Cr₂Au₂C in P-3m1, No. 164 by r2SCAN → highest magnetic moment on any atom 2.18 μ_B, saturation magnetization 0.00 T, Fermi-level spin polarization magnitude 0.00 %, energy by which FM order is favored over the best competing order -228.6 meV per magnetic atom
ordered Sr₀.₅Ca₀.₅S in Pmmn, No. 59 by r2SCAN → average volume per atom 25.4 Å³/atom
Cs₂Hg(TeO₃)₂ in C2/m, No. 12, (110)-oriented surface by r2SCAN → E_surf 0.18 J m-2
ScIn₃S₆ in I-4m2, No. 119 by r2SCAN+rVV10 → mass density 4.13 g/cm3, formation energy with respect to competing phases 16 meV per atom, energy of cohesion 4.18 eV/atom
Ga₂V₃S₆ in P-3m1, No. 164 by r2SCAN → mass density 3.83 g/cm3, formation energy with respect to competing phases 56 meV per atom, energy of cohesion 4.46 eV/atom
B20 FeSi, (201)-oriented surface by r2SCAN → E_surf 2.25 J m-2
HgTe in Pnma, No. 62 by HSE06 → computed band gap Eg 0.55 eV; vs lab value: HgTe (phase not stated): band gap 0.0 eV (zero-gap material)
Cs₂Te in Fm-3m, No. 225 by HSE06 → computed smallest direct gap 3.10 eV; vs lab value: Cs2Te (Pnma): band gap 3.3 eV
LiZnAsSe4 in I-4, (100) surface by r2SCAN → IP 6.12 eV
Rh₂Se₃ in R-3c, No. 167, NM calculation by r2SCAN+rVV10 → computed band gap Eg 0.00 eV
Ru₂Cu₃ in Immm, No. 71 by r2SCAN → mass density 10.33 g/cm3, formation energy with respect to competing phases 316 meV per atom, energy of cohesion 4.54 eV/atom, DOS at the Fermi level 0.77 per eV per atom
CaMgTe₂ in R-3m, No. 166 by r2SCAN → magnetic moment 0.00 μB per atom